Simulation summary

| compound | space group | system | functional | result |
|---|---|---|---|---|
| AlCu4Sc | F-43m | germanium dopant on an aluminum site, 1/4 substitution | r2SCAN meta-GGA | lattice constant a 6.893 Å; mean distance from the doped site to its 16 nearest neighbours 2.910 Å; change in volume per atom 0.022 % |
| CrMoW | P3m1 | - | r2SCAN meta-GGA | lattice constant a 4.328 Å; lattice constant c 5.313 Å; density 12.78 g/cm³; mean distance to the nearest neighbour 2.613 Å; shortest distance between two atoms 2.592 Å |
| Sn2Ta | I4/mcm | - | r2SCAN meta-GGA | lattice constant a 6.942 Å; lattice constant c 5.552 Å; density 10.38 g/cm³; mean distance to the nearest neighbour 2.896 Å; mean distance from Ta to its 10 nearest neighbours 2.920 Å |
| Mg6Pd2Zn | P-3m1 | tin dopant on a magnesium site (next to 3 Mg, 3 Pd and 1 Zn), 1/24 substitution | r2SCAN meta-GGA | lattice constant a 4.626 Å; lattice constant c 8.670 Å; mean distance from the doped site to its 7 nearest neighbours 2.836 Å; change in volume per atom 0.518 % |
| As2SeZn4 | Cmcm | antimony dopant on a zinc site (4-fold site), 1/16 substitution | GGA-PBEsol | lattice constant a 6.763 Å; lattice constant b 11.11 Å; lattice constant c 7.945 Å; mean distance from the doped site to its 4 nearest neighbours 2.978 Å; change in volume per atom 2.886 % |
| HfTaCN | R-3m | - | r2SCAN meta-GGA | lattice constant a 3.184 Å; lattice constant c 31.18 Å; density 14.03 g/cm³; mean distance to the nearest neighbour 2.237 Å; shortest distance between two atoms 2.220 Å |
| HfTiS2Se2 | P2/m | - | r2SCAN+D3(BJ) | lattice constant a 5.973 Å; lattice constant b 3.580 Å; lattice constant c 6.195 Å; density 5.622 g/cm³; mean distance to the nearest neighbour 2.501 Å; β of the conventional cell 90.79 ° |
| YbRu2Ge2 | I4/mmm | Fe substituting for Ru, 1 in 10 | GGA-PBEsol | lattice constant a 4.140 Å; lattice constant c 10.03 Å; mean distance from the doped site to its 4 nearest neighbours 2.387 Å; change in volume per atom -1.004 % |
| As8Ga15HgP8 | P1 | - | r2SCAN meta-GGA | lattice constant a 9.636 Å; lattice constant b 9.638 Å; lattice constant c 9.650 Å |
| HgS2Zn | P-4m2 | gallium dopant on a mercury site, 1/8 substitution | r2SCAN meta-GGA | lattice constant a 3.972 Å; lattice constant c 5.701 Å; mean distance from the doped site to its 4 nearest neighbours 2.325 Å; change in volume per atom -0.325 % |
| BaLa3S4 | Cmmm | - | GGA-PBEsol | lattice constant a 8.394 Å; lattice constant b 11.82 Å; lattice constant c 4.163 Å; density 5.484 g/cm³; mean distance to the nearest neighbour 2.915 Å; mean distance from S to its 6 nearest neighbours 2.957 Å |
| Cu2HgSiSe4 | Pmn21 | Pb substituting for Cu, 1 in 8 | r2SCAN meta-GGA | lattice constant a 8.202 Å; lattice constant b 6.931 Å; lattice constant c 6.652 Å; mean distance from the doped site to its 4 nearest neighbours 2.904 Å; change in volume per atom 4.898 % |
| C3Mo4Si | Pmm2 | gallium dopant on a silicon site, 1/4 substitution | r2SCAN meta-GGA | lattice constant a 2.961 Å; lattice constant b 5.993 Å; lattice constant c 5.220 Å; mean distance from the doped site to its 6 nearest neighbours 2.424 Å; change in volume per atom 0.406 % |
| Fe13Ge3 | Pm-3m | platinum dopant on an iron site (site 1 of 4), 1/26 substitution | GGA-PBEsol | lattice constant a 5.658 Å; mean distance from the doped site to its 8 nearest neighbours 2.528 Å; change in volume per atom 1.713 % |
| AlCa3Mg2 | P4/mmm | - | r2SCAN meta-GGA | lattice constant a 3.905 Å; lattice constant c 11.49 Å; density 1.855 g/cm³; mean distance to the nearest neighbour 3.336 Å; shortest distance between two atoms 3.267 Å |
| PuGa3 | R-3m | Al substituting for Ga (site 2 of 2), 1 in 24 | GGA-PBEsol | lattice constant a 6.007 Å; lattice constant c 28.21 Å; mean distance from the doped site to its 12 nearest neighbours 2.944 Å; change in volume per atom 0.027 % |
| wolframite-type ScTaO4 | P2/c | Mn substituting for Ta, 1 in 8 | HSE06 hybrid DFT | lattice constant a 4.789 Å; lattice constant b 5.649 Å; lattice constant c 5.096 Å; mean distance from the doped site to its 6 nearest neighbours 1.891 Å; change in volume per atom -1.174 % |
| Ta3Nb3Co7 | R3m | W substituting for Ta (16-fold site), 1 in 12 | r2SCAN meta-GGA | lattice constant a 4.829 Å; lattice constant c 25.89 Å; mean distance from the doped site to its 16 nearest neighbours 2.808 Å; change in volume per atom -0.252 % |
| zircon lutetium vanadate | - | iron dopant on a vanadium site, 1/6 substitution | HSE06 hybrid DFT | lattice constant a 7.025 Å; lattice constant c 6.221 Å; mean distance from the doped site to its 4 nearest neighbours 1.689 Å; change in volume per atom -0.133 % |
| AgBa2Zn3 | Fmmm | - | r2SCAN meta-GGA | lattice constant a 9.028 Å; lattice constant b 9.357 Å; lattice constant c 16.21 Å |
| In2NZr4 | I41/amd | molybdenum dopant on a zirconium site (14-fold site), 1/16 substitution | r2SCAN meta-GGA | lattice constant a 4.369 Å; lattice constant c 28.33 Å; mean distance from the doped site to its 2 nearest neighbours 2.127 Å; change in volume per atom -1.270 % |
| C3GeSi3Sn | Pm | - | r2SCAN meta-GGA | lattice constant a 5.662 Å; lattice constant b 3.351 Å; lattice constant c 5.884 Å |
| Al2LaPdPt | P4/nmm | - | r2SCAN meta-GGA | lattice constant a 4.419 Å; lattice constant c 10.03 Å; density 8.380 g/cm³; mean distance to the nearest neighbour 2.681 Å; shortest distance between two atoms 2.490 Å |
| AlAs4BIn2 | Amm2 | - | r2SCAN meta-GGA | lattice constant a 3.988 Å; lattice constant b 7.979 Å; lattice constant c 11.56 Å |
| BiIrSc | F-43m | - | r2SCAN meta-GGA | lattice constant a 6.449 Å; density 11.05 g/cm³; mean distance to the nearest neighbour 2.792 Å; shortest distance between two atoms 2.792 Å |
| Fe5Sn | P2/m | - | GGA-PBEsol | lattice constant a 4.056 Å; lattice constant b 4.056 Å; lattice constant c 4.909 Å; density 8.985 g/cm³; mean distance to the nearest neighbour 2.457 Å; mean distance from Sn to its 14 nearest neighbours 2.705 Å |
| Ba2BiInSe5 | Cmc21 | titanium dopant on a bismuth site, 16.7% Ti substitution | HSE06 hybrid DFT | lattice constant a 4.309 Å; lattice constant b 19.16 Å; lattice constant c 13.33 Å; mean distance from the doped site to its 6 nearest neighbours 2.730 Å; change in volume per atom -1.134 % |
| CuInMgPt | F-43m | cobalt dopant on a copper site, 1/8 substitution | r2SCAN meta-GGA | lattice constant a 6.376 Å; mean distance from the doped site to its 8 nearest neighbours 2.758 Å; change in volume per atom -0.098 % |
| TiCoNiZn | F-43m | - | r2SCAN meta-GGA | lattice constant a 5.780 Å; density 7.941 g/cm³; mean distance to the nearest neighbour 2.503 Å; shortest distance between two atoms 2.503 Å |
| AuCu5Sn4 | P1 | - | r2SCAN meta-GGA | lattice constant a 4.109 Å; lattice constant b 5.301 Å; lattice constant c 8.249 Å |
| Co2Ni4Pd | R-3m | - | r2SCAN meta-GGA | lattice constant a 2.528 Å; lattice constant c 43.05 Å; density 9.599 g/cm³; mean distance to the nearest neighbour 2.466 Å; shortest distance between two atoms 2.454 Å |
| F6HfTi | Fm-3m | oxygen dopant on a fluorine site, 4.17% O substitution | GGA-PBEsol | lattice constant a 8.098 Å; mean distance from the doped site to its 2 nearest neighbours 1.894 Å; change in volume per atom -1.341 % |